At the level of a mean-field microkinetic model on rev-vdW-DF2 (worse than guessing on published processes), thermal ALD of CuAl2 on Al-terminated θ-CuAl2(001) from Cu(hfac)(cod), then Al(CH3)3, then H2 (doses: 10 Pa for 2 s then 100 Pa for 10 s then 100 Pa for 10 s, with 5 s purges, cod: 1,5-cyclooctadiene, hfac: hexafluoroacetylacetonate) (remark: this model missed its lab check; the precursor already loosens a ligand as it lands; the model has no sink for the precursor's carbon, so any that stays limits growth; saturation is unsure, as dense layers rebuild the surface; no growth of CuAl2, with solid C favoured; that may be false, as this functional puts deposition too far uphill) shows a net Al growth per cycle (100 °C) of 0.00 atoms/nm², a net Cu growth per cycle (100 °C) of 0.00 atoms/nm², a net Al growth per cycle (200 °C) of 0.00 atoms/nm², a net Cu growth per cycle (200 °C) of 0.00 atoms/nm², a net Al growth per cycle (300 °C) of 0.029 atoms/nm² and a net Cu growth per cycle (300 °C) of 0.00 atoms/nm².
According to a mean-field microkinetic model on RPBE//rev-vdW-DF2 (worse than guessing on published processes), Ni2Al3-on-Ni2Al3(10-11) thermal ALD (Al termination, Ni(iPr-dad)2 precursor, then Al(CH3)3 reactant) (doses: 10 Pa for 2 s then 100 Pa for 10 s, with 5 s purges, iPr-dad: 1,4-diisopropyl-1,4-diazabutadiene) (remark: this model missed its lab check; the precursor already loosens a ligand as it lands; the model has no sink for the precursor's carbon, so any that stays limits growth; saturation is unsure, as dense layers rebuild the surface; the cycles deposit an excess of the co-reactant's metal, with solid C favoured; the co-reactant alone keeps depositing its own metal) has a net Al growth per cycle (400 °C) of 20 atoms/nm² and a net Ni growth per cycle (400 °C) of 0.00 atoms/nm².
At the level of a mean-field microkinetic model on rev-vdW-DF2 (worse than guessing on published processes), thermal ALD of CuAl on Al/Cu-terminated η2-CuAl(001) (axes b < c < a) from Cu(acac)2, then Al(C2H5)3 (doses: 10 Pa for 2 s then 100 Pa for 10 s, with 5 s purges, acac: acetylacetonate) (remark: this model missed its lab check; growth from the precursor alone may be false; the precursor already loosens a ligand as it lands; the model has no sink for the precursor's carbon, so any that stays limits growth; saturation is unsure, as dense layers rebuild the surface; no growth of CuAl, with solid Al2O3 favoured; that may be false, as this functional puts deposition too far uphill) shows a net Al growth per cycle (100 °C) of 0.00 atoms/nm² and a net Cu growth per cycle (100 °C) of 0.00 atoms/nm².